tetragonal HfO₁₀Ta₂W (space group P4mm, No. 99); DFT-HSE06; unit-cell parameter a: 7.103 Å; unit-cell parameter c: 4.005 Å; crystallographic density D_x: 7.266 g/cm3; mean NN distance: 1.840 Å; minimum first-shell coordination distance d_min of Ta: 1.801 Å; longest Ta bond length in the first coordination shell: 1.898 Å
Ba2NF (space group R-3m), +2.4% biaxial strain in the (0001) plane; DFT-r2SCAN; unit-cell parameter a: 4.090 Å; unit-cell parameter c: 19.44 Å; crystallographic density D_x: 5.441 g/cm3; mean NN distance: 2.826 Å; minimum first-shell coordination distance d_min of N: 2.786 Å; longest N bond length in the first coordination shell: 2.786 Å